First-principles data

Calculations on the point defect Cd_Ga (site 1 of 2) in Cs₃GaP₂ [P2₁/c, no. 14] (1/8 substitution) with AM05 (remark: doubtful: it includes the strain energy of another functional's geometry) yield an energy of substitution of 1.3 eV.
With r2SCAN+rVV10, we obtain for the point defect Te_Se (site 4 of 4) in TaMo₃Se₈ [P-6m2, no. 187] (1/24 substitution) (remark: doubtful: it includes the strain energy of another functional's geometry) an energy of substitution of 0.7 eV.
With SevenNet-0+D3(BJ) (machine-learned potential), we obtain for the point defect Cl_F (next to 6 F and 3 La) in tysonite LaF₃ [P-3c1, no. 165] (1/54 substitution) an energy of substitution of 2.6 eV.
With DFT-r2SCAN, we obtain for the point defect W_Cr in hexagonal CrSi₂ (1/9 substitution) an energy of substitution of 0.3 eV.
Calculations on the point defect Hg_Ag in AgH₃NBr [P2₁/m, no. 11] (1/8 substitution) with PET-OMat-S+D3(BJ) (machine-learned potential) yield an energy of substitution of 0.5 eV.
With SevenNet-0 (machine-learned potential), we obtain for the point defect Fe_Ni in Zr₂NiGe₂ [C2/m, no. 12] (1/6 substitution) an energy of substitution of 0.6 eV.
Calculations on the point defect Sb_Mo in D019 MoCo₃ (1/6 substitution) with DFT-r2SCAN yield an energy of substitution of 0.8 eV.
Calculations on the point defect Sn_V (site 6 of 6) in MgV₂O₄ [P3m1, no. 156] (1/12 substitution) with DFT-r2SCAN yield an energy of substitution of 3.4 eV.
Calculations on the point defect Br_S in Ag₂CdSnS₂Se₂ [Fmm2, no. 42] (1/8 substitution) with DFT-PBEsol yield an energy of substitution of 0.2 eV.
Calculations on the point defect P_S in Ti₃S [Cmcm, no. 63] (1/6 substitution) with DFT-HSE06 yield an energy of substitution of -0.2 eV.
Calculations on Ti substituting for Sc in YSc2InN [P2/m] (1 in 12) with SOGGA (remark: doubtful: it includes the strain energy of another functional's geometry) yield an energy of substitution of 0.8 eV.
With DFT (LDA), we obtain for the point defect B_C in Mg₂Rh₆C [Fm-3m, no. 225] (1/4 substitution) (remark: doubtful: it includes the strain energy of another functional's geometry) an energy of substitution of -0.6 eV.
With DFT-PBEsol, we obtain for Mg substituting for In (site 5 of 5) in In5SnSb3Te [P1] (1 in 15) an energy of substitution of -0.1 eV.
Calculations on Mn substituting for Fe in LiFeSi2O6 [C2/c] (1 in 4) with DFT-r2SCAN (remark: not the ground state) yield an energy of substitution of -0.9 eV.
Calculations on Br substituting for S (next to 1 Hf and 2 Zr) in a sheet of HfZrTaS6 (1 in 18) with BEEF-vdW yield an energy of substitution of 0.0 eV.
Calculations on the point defect Pt_Ge in hexagonal GeSb₄Te₇ [P-3m1, no. 164] (1/4 substitution) with rev-vdW-DF2 yield an energy of substitution of 0.5 eV.
Calculations on the point defect Pb_Sn in SnTiO₃ [P-1, no. 2] (1/6 substitution) with DFT (LDA) (remark: doubtful: it includes the strain energy of another functional's geometry) yield an energy of substitution of -0.1 eV.
With DFT (LDA), we obtain for the point defect C_N (site 4 of 8) in Y₃Sc₅N₈ [Cm, no. 8] (1/16 substitution) (remark: doubtful: it includes the strain energy of another functional's geometry) an energy of substitution of 5.0 eV.
Calculations on the point defect Pt_Fe in Be₁₂Fe [I4/mmm, no. 139] (1/4 substitution) with DFT (LDA) (remark: doubtful: it includes the strain energy of another functional's geometry) yield an energy of substitution of -0.7 eV.
With r2SCAN+SOC, we obtain for Ge substituting for Bi (site 2 of 2) in rhombohedral BaBiO3 [R-3] (1 in 6) (remark: doubtful: it includes the strain energy of another functional's geometry) an energy of substitution of -1.9 eV.
Calculations on the point defect Se_S (1-fold site) in PbN₂S₂ [P2₁2₁2₁, no. 19] (1/16 substitution) with DFT-HSE06 (remark: doubtful: it includes the strain energy of another functional's geometry) yield an energy of substitution of 0.0 eV.
With DFT (LDA), we obtain for the point defect C_As (site 2 of 2) in In₄P₂AsSb [Cm, no. 8] (1/6 substitution) (remark: doubtful: it includes the strain energy of another functional's geometry) an energy of substitution of 3.0 eV.
Calculations on the point defect Pb_Sn in BaAuSn [P6₃/mmc, no. 194] (1/8 substitution) with DFT-HSE06 (remark: doubtful: it includes the strain energy of another functional's geometry) yield an energy of substitution of 0.3 eV.
With DFT (LDA), we obtain for Ta substituting for Cu in chalcopyrite CuBSe2 [I-42d] (1 in 8) (remark: doubtful: it includes the strain energy of another functional's geometry) an energy of substitution of 3.7 eV.
Calculations on Mn substituting for Mo in TaMoSi [P-62m] (1 in 9) with PET-OMat-S (machine-learned potential) yield an energy of substitution of 0.0 eV.
With mBEEF, we obtain for the point defect Hf_W in WRuB₄ [P-6m2, no. 187] (1/4 substitution) (remark: doubtful: it includes the strain energy of another functional's geometry) an energy of substitution of 0.9 eV.
Calculations on the point defect Cu_Co in CsCl-type CoSi (1/16 substitution) with DFT-PBEsol yield an energy of substitution of 1.6 eV.
With r2SCAN+D3(BJ), we obtain for the point defect Rh_Cu (site 2 of 2) in kesterite Cu₂ZnSnSe₄ (1/10 substitution) (remark: doubtful) an energy of substitution of 1.6 eV.
With DFT-HSE06, we obtain for the point defect Cu_Ag (next to 12 Ag) in Ag₂Al [P4/nmm, no. 129] (1/16 substitution) an energy of substitution of 0.3 eV.
Calculations on La substituting for V (12-fold site) in V3B2 [P4/mbm] (1 in 18) with DFT-HSE06 (remark: doubtful: it includes the strain energy of another functional's geometry) yield an energy of substitution of 7.4 eV.
With r2SCAN-L, we obtain for the point defect Ag_Ir (site 1 of 2) in CrRuIr₆ [P4/mmm, no. 123] (1/24 substitution) (remark: doubtful: it includes the strain energy of another functional's geometry) an energy of substitution of 1.7 eV.
With rev-vdW-DF2, we obtain for Se substituting for C (site 2 of 5) in Zr2Ta2MoC5 [Imm2] (1 in 15) (remark: doubtful: it includes the strain energy of another functional's geometry) an energy of substitution of 1.4 eV.